DFT results

crystal; space group; theory; ΔH_f [eV/atom]
La3Co2In3 intermetallic; P-62m; r²SCAN; -0.29